DFT results

crystal	space group	case	method	remark	result	measured
wurtzite magnesium selenide	No. 186	-	DFT (r2SCAN)	-	ρ 3.27 g/cm³; ΔE vs. competing phases -730 meV per atom; atomization energy per atom 3.60 eV atom⁻¹	MgSe (phase not stated): cohesive energy = 662 kJ/mol (heats of formation); MgSe (rock salt, Fm-3m): density = 4.21 g/cm³
hexagonal yttrium indium oxide	No. 185	-	Boltzmann equation in r2SCAN	-	off-diagonal fraction κ<sub>OD</sub>/κ<sub>L</sub> at 300 K (BTE, r2SCAN) 4.37 %; lattice thermal conductivity anisotropy ratio κ<sub>max</sub>/κ<sub>min</sub> at 300 K (BTE, r2SCAN) 1.10; lowest directional κ<sub>L</sub> at 300 K (r2SCAN, phonon BTE) 12.12 W m-1 K-1; average relative linewidth ⟨Γ/ω⟩ at 300 K from the r2SCAN phonon Boltzmann equation 1.76 %; κ<sub>l</sub>,avg at T = 300 K (r²SCAN) 12.5 W m-1 K-1	-
rhombohedral Hf<sub>2</sub>ZnN<sub>2</sub>S<sub>2</sub>	No. 166	-	rev-vdW-DF2	-	ρ 8.24 g/cm³; ΔE vs. competing phases 80 meV per atom	-
orthorhombic NbZr<sub>3</sub>N<sub>2</sub>	No. 38	(001) facet	DFT (PBEsol)	-	E<sub>surf</sub> 2.35 J/m^2	-
rhombohedral TaTl<sub>3</sub>Se<sub>2</sub>	No. 160	-	r2SCAN+rVV10, for the best-conducting or the mean polarisation	above a zero of ε1 at 4.08 eV that is too damped to count	first plasmon energy E<sub>p</sub> (best-conducting or mean polarisation) 13.39 eV	-
trigonal MgAg<sub>2</sub>Te<sub>2</sub>	No. 164	-	DD-r2SCANH with spin-orbit coupling	-	calculated E<sub>gap</sub> 1.36 eV	-
tetragonal Y<sub>3</sub>Gd<sub>4</sub>LaO<sub>8</sub>Te<sub>2</sub>F<sub>4</sub>	No. 99	-	hybrid DFT (HSE06)	-	ΔE<sub>f</sub> -3.58 eV atom⁻¹	-
In4GaN5	P21	-	Meep, on r2SCAN with the gap of HSE06	-	wire grid polarizer contrast ratio at 193 nm 43.6 dB	-
Mg7Ti9N16	P-42m	-	DFT (r2SCAN)	-	K<sub>0</sub> 222 GPa	-
trigonal Al<sub>2</sub>W<sub>3</sub>P<sub>2</sub>O<sub>8</sub>S<sub>6</sub>	No. 150	-	r2SCAN+rVV10	-	average volume per atom 16.2 Å³ per atom	-
monoclinic WMnCs<sub>2</sub>N<sub>4</sub>	No. 8	-	DFT (r2SCAN)	-	shear elastic modulus 33 GPa; elastic modulus (E) 88 GPa	-
monoclinic ZrTeSe<sub>2</sub>	No. 11	-	r2SCAN+rVV10	-	average volume per atom 25.7 Å³ per atom	-
trigonal MoTeSe	No. 164	temperature: 300	r2SCAN+rVV10	-	largest eigenvalue of κ<sub>lat</sub> (r2SCAN, phonon BTE, T = 300 K) 33.31 W m-1 K-1; average lattice thermal conductivity κ<sub>L</sub> at 300 K without isotope scattering (Boltzmann transport equation, r2SCAN) 24.59 W m-1 K-1; fractional four-phonon contribution to the inverse lifetime of heat-carrying phonons at 300 K from Boltzmann transport theory at the r2SCAN level 2.1 %; phonon mean-free-path at a normalised accumulated thermal conductivity of 0.5 at 300 K (Peierls–Boltzmann equation, r²SCAN) 116.0 nm; lattice thermal conductivity along the a axis at 300 K from the Boltzmann transport equation with r2SCAN 33.31 W m-1 K-1; κ<sub>ph</sub>(300 K) parallel to b from the Peierls–Boltzmann equation at the r²SCAN level 33.31 W m-1 K-1	-
monoclinic ZrNb<sub>2</sub>WO<sub>20</sub>As<sub>4</sub>	No. 6	-	r2SCAN+rVV10	-	average volume per atom 15.7 Å³ per atom	-
rhombohedral potassium bismuthate (KBiO<sub>3</sub>)	No. 167	-	DFT (r2SCAN)	-	K<sub>0</sub> 106 GPa	-
rhombohedral Be<sub>6</sub>Co	No. 148	-	DFT (r2SCAN)	-	ΔE<sub>f</sub> -0.05 eV atom⁻¹	-